cesium hexachlorotungstate(V) in C2/c / r2SCAN+U+rVV10 / average second-order on-site IFC of Cs atoms: 28 N/m / average second-order on-site IFC of W atoms: 334 N/m / average second-order on-site IFC of Cl atoms: 90 N/m
CoNiSi₄ (cobalt nickel silicide) in R3̄m / DFT (r2SCAN) / average second-order on-site IFC of Co atoms: 275 N/m / average second-order on-site IFC of Ni atoms: 223 N/m / average second-order on-site IFC of Si atoms: 186 N/m
SrZnAs2O7 in P21/c / DFT (r2SCAN) / average second-order on-site IFC of Sr atoms: 97 N/m / average second-order on-site IFC of Zn atoms: 154 N/m / average second-order on-site IFC of As atoms: 787 N/m / average second-order on-site IFC of O atoms: 270 N/m
Ag₂HgSSe₃Si in Cm / r2SCAN+rVV10 / average second-order on-site IFC of Ag atoms: 53 N/m / average second-order on-site IFC of Hg atoms: 63 N/m / average second-order on-site IFC of Si atoms: 239 N/m / average second-order on-site IFC of Se atoms: 130 N/m / average second-order on-site IFC of S atoms: 148 N/m
Zr₃Cu₄Si₂ (zirconium copper silicide) in P6̄2m / DFT (r2SCAN) / average second-order on-site IFC of Zr atoms: 171 N/m / average second-order on-site IFC of Cu atoms: 111 N/m / average second-order on-site IFC of Si atoms: 179 N/m
half-Heusler NbRuSb in F-43m / DFT (r2SCAN) / average second-order on-site IFC of Nb atoms: 208 N/m / average second-order on-site IFC of Ru atoms: 249 N/m / average second-order on-site IFC of Sb atoms: 206 N/m
GeSbTi in P4/nmm / DFT (r2SCAN) / average second-order on-site IFC of Ti atoms: 151 N/m / average second-order on-site IFC of Ge atoms: 126 N/m / average second-order on-site IFC of Sb atoms: 115 N/m
Ta2Co2GaSb in I-42d / DFT (r2SCAN) / average second-order on-site IFC of Ta atoms: 246 N/m / average second-order on-site IFC of Co atoms: 234 N/m / average second-order on-site IFC of Ga atoms: 154 N/m / average second-order on-site IFC of Sb atoms: 256 N/m
AuGeS in Pmn2₁ / DFT (r2SCAN) / average second-order on-site IFC of Au atoms: 120 N/m / average second-order on-site IFC of Ge atoms: 140 N/m / average second-order on-site IFC of S atoms: 94 N/m
LiSr3OsO6 in R-3c / DFT (r2SCAN) / average second-order on-site IFC of Li atoms: 32 N/m / average second-order on-site IFC of Sr atoms: 129 N/m / average second-order on-site IFC of Os atoms: 648 N/m / average second-order on-site IFC of O atoms: 169 N/m
GeO₄Ti in I4̄m2 / DFT (r2SCAN) / average second-order on-site IFC of Ti atoms: 412 N/m / average second-order on-site IFC of Ge atoms: 392 N/m / average second-order on-site IFC of O atoms: 258 N/m
AlNOZn in Pca2₁ / DFT (r2SCAN) / average second-order on-site IFC of Zn atoms: 170 N/m / average second-order on-site IFC of Al atoms: 366 N/m / average second-order on-site IFC of O atoms: 218 N/m / average second-order on-site IFC of N atoms: 343 N/m
KTe3O6F in R-3 / DFT (r2SCAN) / average second-order on-site IFC of K atoms: 32 N/m / average second-order on-site IFC of Te atoms: 405 N/m / average second-order on-site IFC of O atoms: 194 N/m / average second-order on-site IFC of F atoms: 48 N/m
Ba₃Cu₂F₂O₄ in I4/mmm / DFT (r2SCAN) / average second-order on-site IFC of Ba atoms: 115 N/m / average second-order on-site IFC of Cu atoms: 189 N/m / average second-order on-site IFC of O atoms: 118 N/m / average second-order on-site IFC of F atoms: 36 N/m
gamma-MnS in P63mc / DFT (r2SCAN) / average second-order on-site IFC of Mn atoms: 110 N/m / average second-order on-site IFC of S atoms: 129 N/m
Zn3BeTe4 in P-43m / r2SCAN+rVV10 / average second-order on-site IFC of Zn atoms: 93 N/m / average second-order on-site IFC of Be atoms: 88 N/m / average second-order on-site IFC of Te atoms: 131 N/m
ordered Sr₀.₅Ca₀.₅S in P4/nmm / r2SCAN+rVV10 / average second-order on-site IFC of Sr atoms: 103 N/m / average second-order on-site IFC of Ca atoms: 76 N/m / average second-order on-site IFC of S atoms: 88 N/m
ZnGaAlTe₄ (zinc gallium aluminum telluride) in I4̄ / r2SCAN+rVV10 / average second-order on-site IFC of Zn atoms: 83 N/m / average second-order on-site IFC of Ga atoms: 127 N/m / average second-order on-site IFC of Al atoms: 137 N/m / average second-order on-site IFC of Te atoms: 114 N/m
N₁₁Si₆Sm₃ in P4bm / DFT (r2SCAN) / average second-order on-site IFC of Sm atoms: 195 N/m / average second-order on-site IFC of Si atoms: 583 N/m / average second-order on-site IFC of N atoms: 376 N/m
Bi6WO12 in R-3 / r2SCAN+rVV10 / average second-order on-site IFC of Bi atoms: 207 N/m / average second-order on-site IFC of W atoms: 500 N/m / average second-order on-site IFC of O atoms: 152 N/m
BO₂TeY in Cmc2₁ / DFT (r2SCAN) / average second-order on-site IFC of Y atoms: 140 N/m / average second-order on-site IFC of B atoms: 673 N/m / average second-order on-site IFC of O atoms: 418 N/m / average second-order on-site IFC of Te atoms: 81 N/m
Fe₂O₁₄P₄Sr in P1̄ / r2SCAN+U / average second-order on-site IFC of Sr atoms: 85 N/m / average second-order on-site IFC of Fe atoms: 271 N/m / average second-order on-site IFC of P atoms: 1005 N/m / average second-order on-site IFC of O atoms: 364 N/m
Bi₂Ge₃O₉ in P6₃/m / DFT (r2SCAN) / average second-order on-site IFC of Bi atoms: 225 N/m / average second-order on-site IFC of Ge atoms: 586 N/m / average second-order on-site IFC of O atoms: 256 N/m
Bi₂C₄O₆ in C2/m / r2SCAN+rVV10 / average second-order on-site IFC of Bi atoms: 221 N/m / average second-order on-site IFC of C atoms: 770 N/m / average second-order on-site IFC of O atoms: 319 N/m